Simulation summary

Task: estimate the optB88-vdW result for W3MoSe2Te6 [Pm] (+0.5% biaxial strain in the (001) plane).
Answer: D(E) averaged from about 0.4 eV below to about 0.4 eV above EF 0.293 states/eV per atom

Q: What does DFT (PBE) give for Mn3Ni6InGa2 [P-3m1] (+2.4% (0001) biaxial strain)?
A: The D(E) averaged from about 0.4 eV below to about 0.4 eV above EF is 0.695 states/eV per atom, the spin polarization around the Fermi energy is -29.34 %, the highest spin moment of any atom is 3.422 μ_B, the strain energy per atom is 13.02 meV per atom and the average in-plane stress (tensile positive) is 6.607 GPa.

Q: What does DFT (PBE) give for Ti8Al4CN3 [P-3m1]?
A: The D(E) averaged from about 0.4 eV below to about 0.4 eV above EF is 0.452 states/eV per atom.

Task: estimate the DFT-LDA result for Hf2CN [P2/m].
Answer: D(E) averaged from about 0.4 eV below to about 0.4 eV above EF 0.229 states/eV per atom

Task: estimate the DFT (r2SCAN) result for WV3SeTe7 [Pm] (-1% (001) biaxial strain).
Answer: D(E) averaged from about 0.4 eV below to about 0.4 eV above EF 0.608 states/eV per atom

Task: estimate the DFT (PBEsol) result for Hf6O [P-31c] (+2% (0001) biaxial strain).
Answer: D(E) averaged from about 0.4 eV below to about 0.4 eV above EF 0.615 states/eV per atom, strain energy per atom 12.07 meV per atom and average in-plane stress (tensile positive) 4.992 GPa

Task: estimate the r2SCAN+D3(BJ)-ATM result for TaNb3Se8 [P2/m].
Answer: D(E) averaged from about 0.4 eV below to about 0.4 eV above EF 0.611 states/eV per atom

Q: What does DFT (PBEsol) give for FePt2Ni [Cmmm] (+1% (001) biaxial strain)?
A: The D(E) averaged from about 0.4 eV below to about 0.4 eV above EF is 1.192 states/eV per atom, the highest spin moment of any atom is 2.961 μ_B, the strain energy per atom is 3.385 meV per atom and the average in-plane stress (tensile positive) is 4.199 GPa.

Task: estimate the LAK result for Hf3NbO8 [P2/m] (remark: doubtful).
Answer: D(E) averaged from about 0.4 eV below to about 0.4 eV above EF 0.213 states/eV per atom

Task: estimate the r2SCAN+rVV10 result for NbMoSSe3 [P3m1].
Answer: D(E) averaged from about 0.4 eV below to about 0.4 eV above EF 0.394 states/eV per atom

Q: What does LAK give for Hf2TiN3 [C2/m] (-3% [001] uniaxial strain)?
A: The D(E) averaged from about 0.4 eV below to about 0.4 eV above EF is 0.322 states/eV per atom, the strain energy per atom is 13.38 meV per atom and the σ_uniaxial (tensile > 0) is -12.90 GPa.

Q: What does GFN1-xTB (tight binding) give for CSi11 [P3m1]?
A: The D(E) averaged from about 0.4 eV below to about 0.4 eV above EF is 0.091 states/eV per atom.